Compound  Space group  Case  Theory  me* [mₑ]
tetragonal Sb₃Cl₁₄Br  I4/m  on the lattice of P3Cl14Br  PBEsol  0.27